Calculated properties

Hg₂SSe (P3m1) by r²SCANh (remark: doubtful: the k-mesh, or the interpolation on it, may be too coarse) -> theoretical smallest direct gap 0.248 eV
NaSnP (P6₃mc), +3% biaxial strain in the (10-10) plane by HSE06 hybrid DFT -> theoretical smallest direct gap 1.484 eV